Calculated properties

When RuBN2 (P-6m2) (at the lattice parameters of FeBN2) is calculated with GGA-PBE, the theoretical band gap is 0.0 eV.
When 1T-NbSe2 (-1.5% biaxial strain parallel to (0001)) is calculated with PBE+D3(BJ), the density of states within about 0.2 eV of the Fermi level is 0.517 states/eV per atom, the mean Fermi velocity is 5.529 10⁵ m/s, the energy relative to the unstrained cell is 5.404 meV/atom and the mean in-plane stress, positive in tension is -2.788 GPa.
When Sc2YN3 (C2/m) is calculated with GGA-PBE, the volume is 13 Å³ per atom.
When AlLaO3 (I4/mcm) is calculated with r²SCAN (remark: doubtful: it includes the strain energy of another functional's geometry), the energy relative to the Pm-3m structure is -1.69 meV/atom.
We ran PET-OMat-S (machine-learned potential) on Pd2PtCoSi4 (Pm) and found that its shear modulus (Hill average) is 65.37 GPa and its Young's modulus (Hill average) is 172.6 GPa.
When Ru2TaTi (P4/mmm) (P = 2 GPa) is calculated with GGA-PBEsol, the lattice constant a is 3.064 Å, the lattice constant c is 6.234 Å, the density is 12.22 g/cm³, the mean distance to the nearest neighbour is 2.652 Å, the shortest distance from Ru to its first shell of neighbours is 2.635 Å and the longest distance from Ru to its first shell of neighbours is 3.237 Å.
We ran GGA-PBEsol on ordered ZrGe0.75Sn0.25 (P3m1) (-1.2% biaxial strain parallel to (0001)) and found that its volume is 21 Å³ per atom.
We ran GGA-PBE on CoMn3LuC (P6/mmm) and found that its energy of formation is -0.1 eV per atom.